Q: What does r²SCAN+rVV10 give for a surface Si atom (bonded to Cl and 2 Si, and to C of the adsorbate; 1.8 Å below the adsorbate-free surface's top heavy atom) beside reacted benzaldehyde (inserted into a surface Si-Si bond) on silicon (100) surface in the 2×1 reconstruction with one chlorine atom bonded to each dimer atom (areal coverage of 0.85 per square nanometer) (remark: other products may be lower)?
A: The silicon–chlorine bond length is 2.04 angstrom, the length of the shortest silicon–silicon bond is 2.34 angstrom, the length of the longest silicon–silicon bond is 2.37 angstrom and the interatomic distance of the Si-C bond (substrate to adsorbate) is 1.90 angstrom.

Task: estimate the r²SCAN+rVV10 result for a surface Si atom (bonded to Cl, Si and 2 Ge; 2.1 Å below the surface's top heavy atom; one of 2 alike) of Si0.5Ge0.5(100)-2×1 with 1 ML of Cl (one on every dimer atom) (remark: one random arrangement of the alloy).
Answer: silicon–chlorine bond length 2.05 angstrom, interatomic distance between bonded Si atoms 2.35 angstrom, d_min(Si–Ge) 2.39 angstrom and longest Si–Ge bond 2.46 angstrom